B4C (Cm), Si_C center, Wyckoff 2a site, 6-fold coordinated by B, mean neighbour distance 1.74 Å
functional: HSE06
only stable charge: 0.00 e

MoO2(acac)2 adsorbed on Mo(110) precovered with 11.4 Si per nm², 1.75 nm² cell, acac: acetylacetonate
functional: optB88-vdW//rev-vdW-DF2
remark: the same calculation in rev-vdW-DF2 missed its lab check on clean surfaces
adsorption energy (negative if bound): -3.35 eV

beta-Si3N4 (P63/m), H_i center, q = +1, defect density 1×10²⁰ cm⁻³, without phonon-carrier scattering, orientational average
functional: r²SCAN + T-matrix and Boltzmann transport
remark: this method missed its lab check on dopants that give free carriers; the defect's scattering is probably a little low; this method makes the pure crystal's conductivity far too high
lattice thermal conductivity at 200 K: 306 W/(m K)
lattice thermal conductivity at 400 K: 122 W/(m K)
lattice thermal conductivity at 600 K: 75.0 W/(m K)

cubic diamond (C), Pd_C center
functional: HSE06
zero phonon line (electron capture at charge +1): 3.03 eV
relaxation energy (electron capture at charge +1): 0.29 eV
mean phonon energy (electron capture at charge +1): 85 meV
lower bound on the Huang Rhys factor (electron capture at charge +1): 3.4
classical barrier to nonradiative capture (electron capture at charge +1): 6.43 eV
emission peak if radiative (electron capture at charge +1): 2.74 eV

sublimation 1/2 Cu2(C11H23N2O)2(s) → CuC11H23N2O(g) (C11H23N2O has SMILES CC(C)N=C([N-]C(C)C)OC(C)(C)C), molecular solid, SG Pbca, 4 f.u./cell
functional: rev-vdW-DF2
remark: this method missed its lab check on differences between like compounds
change in zero-point energy on sublimation: -8.2 kJ/mol

initially clean AlN(10-10) after adsorption of 2.2 Cl atoms per nm², reaction 1/2 Cl2(g) → Cl(surface), A = 0.93 nm² per surface cell
functional: r²SCAN+rVV10
remark: not checked against measurements
mean reaction energy (from zero up to this coverage): -1.87 eV

Ti + Cu system (two neutral atoms in free space), lowest state found, E_int/Vnn, with Vnn the nuclear repulsion energy
functional: scalar-relativistic r²SCAN
remark: not checked against measurements
screening function (0.2 Å apart): 0.254
screening function (0.25 Å apart): 0.193
screening function (0.3 Å apart): 0.149
screening function (0.35 Å apart): 0.118
screening function (0.4 Å apart): 0.0956
screening function (0.45 Å apart): 0.0776

amorphous SiO2 with 4.1 OH/nm², bis(cyclopentadienyl)cobalt adsorbed on a full inhibitor layer of bis(dimethylamino)dimethylsilane (bound by SiMe2(NMe2)2 + H* → SiC4H12N* + C2H7N; 2.1 per nm²), less one molecule per cell,, slab cell with a surface area of 1.45 nm²
functional: optB88-vdW//r²SCAN+rVV10
remark: not checked against measurements; one patch of a glass that a learned potential made; the reference layer relaxed to a lower form; the slab has a lower form
molecular adsorption energy (negative if bound): -0.94 eV

MgF2(110) slab, ligand transfer F* + Al(CH3)3 → CH3* + AlF(CH3)2, which hands CH3 to a top Mg atom (originally bonded to 5 F), A = 1.58 nm² per surface cell
functional: RPBE//r²SCAN+rVV10
remark: not checked against measurements
adsorption energy before reaction (negative if bound): -0.03 eV
reaction energy (from the separated reactants to the separated products): 1.51 eV

the aqueous cleavage of the B-O bond of BF2-OSi(OH)3 (a cluster model of borosilicate glass) by H3PO4, 3 further explicit waters, etchant at 1 mol/L, associative path
functional: ωB97M-V/C-PCM//B3LYP-D4
remark: this method missed its lab check
Gibbs energy of the reactant complex relative to the separated reactants (25 °C): 7.8 kJ/mol
Gibbs energy of the first intermediate relative to the separated reactants (adduct, 25 °C): -27.9 kJ/mol
Gibbs energy of the second intermediate relative to the separated reactants (adduct, 25 °C): -15.6 kJ/mol
Gibbs energy of the product complex relative to the separated reactants (25 °C): -24.6 kJ/mol

F interstitial in amorphous In-Ga-Zn-O (In:Ga:Zn = 5:1:6), site average, EF at the conduction-band edge, referenced to ½F2
functional: HISS
remark: a learned potential made the glass; not checked against measurements
formation energy (charge -1): -3.60 eV

Al-doped, O-deficient Pca2_1 HfO2 with Al on 6.25% of cation sites and O vacancies on 1.56% (charge-compensating) plus 3.12% (uncompensated) of the O sites, fully relaxed Hf30Al2O61 supercell, one special quasi-random structure
functional: r2SCAN
remark: not checked against measurements
Hill bulk modulus: 212 GPa
Hill shear modulus: 101 GPa

CH3CHCH adsorbed on NiAl(110) exposing both Al and Ni atoms
functional: RPBE//rev-vdW-DF2
remark: the same calculation in rev-vdW-DF2 missed its lab check
formation energy (against CH4(g) and H2(g)): 3.87 eV

zinc-blende AlAs, H_i center, charge +1, Cs but nearly C3v symmetry, local vibrational mode: the highest of 6, mainly a stretch of As-H
functional: RPBE at r²SCAN's lattice
remark: rough, as the stretch pulls hard on its neighbours
harmonic wavenumber (64-site cell, one k-point): 1992 cm-1

non-crystalline InGaZnO4, O atom (bonded to 3 In, 1 Ga and 1 Zn; to 3 In and 1 Ga without the defect; 2.79 Å from the defect) at an O vacancy (charge 0; the missing O was bonded to 1 In and 3 Zn; nearest metals Zn at 1.6 Å, In at 1.7 Å, Zn at 1.8 Å, Zn at 2.8 Å and Zn at 3.3 Å)
functional: r2SCAN
remark: not checked against measurements; a learned potential made the glass; includes a lasting rearrangement of the glass; with the core hole its sign may differ
initial-state O 1s binding-energy shift (relative to its element's mean in the defect-free film): -0.34 eV
initial-state O 1s binding-energy shift (relative to the same atom without the defect): -0.13 eV

Y/F co-doped ZrO2 (antipolar o-phase, Pbca, 12.5% Y on cation sites, 6.25% F on anion sites), fully relaxed Zr28Y4O60F4 supercell, one special quasi-random structure
functional: HSE06 on r²SCAN+rVV10 geometries
remark: not checked against measurements
calculated band gap (counting any defect levels): 5.46 eV

zinc- and hafnium-codoped wurtzite Al0.75Sc0.25N, with 2.08% and 2.08% of cation sites occupied, respectively, fully relaxed Al34Sc12HfZnN48 supercell, one special quasi-random structure
functional: r²SCAN+rVV10
mean Born effective charge of Al (perpendicular to c): 2.61 e
mean Born effective charge of Al (along c): 2.73 e
mean Born effective charge of Sc (perpendicular to c): 3.01 e
mean Born effective charge of Sc (along c): 3.26 e
mean Born effective charge of Zn (perpendicular to c): 1.81 e
mean Born effective charge of Zn (along c): 1.90 e

wurtzite GaN (P63mc), Bi on Ga's site, neutral, 1e20 defects/cm³
functional: PBEsol (partly with r²SCAN force constants) + T-matrix and Boltzmann transport
remark: the same calculation in r2SCAN missed its lab check
mean phonon-defect scattering rate from the force-constant change alone (1 THz): 0.34 ns⁻¹
mean phonon-defect scattering rate from the force-constant change alone (1.5 THz): 2.1 ns⁻¹
mean phonon-defect scattering rate from the force-constant change alone (2 THz): 10 ns⁻¹
mean phonon-defect scattering rate from the force-constant change alone (3 THz): 160 ns⁻¹
mean phonon-defect scattering rate from the force-constant change alone (4 THz): 73 ns⁻¹
mean phonon-defect scattering rate from the force-constant change alone (6 THz): 31 ns⁻¹

O vacancy with added NH near the interface of amorphous SiO2 on amorphous InGaZnO4, 1.3 Å from interface 1 on the amorphous InGaZnO4 side
functional: HSE06
remark: one site in one model; a lower structure may be missing; not checked against measurements
binding energy (positive if bound) relative to a free NH radical (Fermi level at mid-gap of amorphous InGaZnO4): 1.97 eV
binding energy (positive if bound) relative to a free NH radical (Fermi level at the CBM of amorphous InGaZnO4): 4.59 eV

VAl10 (Fd-3m)
functional: rev-vdW-DF2
shortest Al-Al distance: 2.652 Å
shortest Al-V distance: 2.561 Å

atomic O adsorbed on amorphous HfO2 with 6.7 OH per nm², coverage 0.84 per nm²
functional: HSE06-D3//r²SCAN+rVV10
remark: not checked against measurements; one small patch, and a learned potential made the glass; a bond of the surface opens
adsorption energy (negative if bound): -2.41 eV
adsorption energy (against half a free O2 molecule): 0.30 eV

polar o-ZrO2 co-doped on the cation sublattice with La (12.5%) and Ta (12.5%), zero external stress, one Zr24La4Ta4O64 SQS supercell, one domain, index 1 for the long axis and 3 for the polar axis, pointing along P relative to fluorite
functional: r2SCAN
remark: not checked against measurements; the polar phase is strongly distorted; functionals disagree widely
piezoelectric constant e33: -0.93 C/m²

gaseous isocyanic acid (HNCO), O atom (bonded to C), isolated molecule
functional: RPBE ΔSCF on r²SCAN+rVV10 geometries
core-level O 1s binding energy (from the vacuum level, calibrated to one measured line): 540.18 eV
core-level O 1s binding-energy shift (relative to O bonded to 2 H in gaseous H2O): 0.28 eV

phosphorus segregated at the Rh(111)∥N-terminated wz-AlN(000-1) coincidence interface, most favorable segregation site, 1 solute per 0.75 nm², supercell with 4:3 surface cells, rotation angle 30°, in-plane strains in AlN of -0.1% and -0.1%
functional: r2SCAN
remark: an idealized interface, with no sites tried inside the AlN
shortest P-Rh distance from the solute: 2.31 Å
shortest P-N distance from the solute: 3.16 Å
Bader charge of the P solute: 0.19 e
Voronoi volume of the P solute: 12.7 Å³

NH2 on an otherwise clean Cu(111) surface, molecular adsorption, coverage 1.14 nm⁻²
functional: r²SCAN+rVV10
deformation energy of the surface: 0.13 eV
deformation energy of the adsorbate: 0.02 eV
interaction energy of the deformed adsorbate and surface: -2.68 eV
nonlocal dispersion term of the adsorption energy: -0.15 eV
zero-point energy change on adsorption: 0.18 eV
highest harmonic wavenumber of the adsorbate: 3533 cm-1

interstitial H in amorphous In-Ga-Zn oxide (In:Ga:Zn = 2:1:1), mean over 4 sites with 1 In + 1 Ga + 1 Zn around the hydroxyl's O
functional: HSE06
remark: a learned potential made the glass; not checked against measurements
lowest single-hop barrier (charge +1, the proton moves to another O): 0.73 eV

nitrogen-on-oxygen substitutional defect in amorphous indium-gallium-zinc oxide (In:Ga:Zn molar ratio of 1:2:1), at the oxygen site bound to gallium at 1.85 and 1.86 Å and to indium at 2.22 Å before defect formation
functional: HSE06
remark: a learned potential made the glass; not checked against measurements, and a related check on crystals missed; one site in one model; includes a lasting rearrangement of the glass
transition level above valence band (+1/-1): 1.81 eV

beta-Ga2O3, Co_Ga center, neutral defects on octahedrally coordinated Ga sites at 1×10²⁰ cm⁻³, lattice constants a > c > b
functional: r²SCAN + T-matrix and Boltzmann transport
remark: this method missed its lab check
lattice thermal conductivity at 300 K (along a): 13.9 W/(m K)
lattice thermal conductivity at 300 K (along b): 22.3 W/(m K)
lattice thermal conductivity at 300 K (perpendicular to a and b): 17.9 W/(m K)

the reaction CH3C(CH2)CHC(CH3)CH2O* → dmpd* + O* on Ru(0001), dmpd: 2,4-dimethylpentadienyl
functional: harmonic transition-state theory on optB88-vdW//rev-vdW-DF2
remark: the same calculation in rev-vdW-DF2 missed its lab check on barriers
log10 of the forward rate constant in s⁻¹ (200 °C): 7.0
log10 of the forward rate constant in s⁻¹ (300 °C): 8.2
log10 of the forward rate constant in s⁻¹ (400 °C): 9.1
log10 of the backward rate constant in s⁻¹ (300 °C, per site at unit coverages): -2.2

SiH2OC(CH3)(CHC(CH3)(O))(a) → SiHOC(CH3)(CHC(CH3)(O))(a) + H(a) on NiSi2 (111) with Si termination
functional: r²SCAN+rVV10//rev-vdW-DF2
remark: not checked against measurements
reaction energy (each species adsorbed separately): -0.24 eV

hydroxylated α-Al2O3(0001), with 15.3 bridging OH per nm², intact adsorbed hexafluoroacetylacetone (enol), coverage 0.73 per nm²
functional: r²SCAN on r²SCAN+rVV10 geometries
remark: at best metastable, as a reacted form is lower
shift of the vacuum level by the adsorbate (relative to the adsorbate-free surface): 0.12 eV

p(2×2)-O/Ir(111) (0.25 ML, fcc hollow), intact adsorbed H2O, adsorbate coverage of 0.98 per nm²
functional: r²SCAN on r²SCAN+rVV10 geometries
work function with the adsorbate: 5.12 eV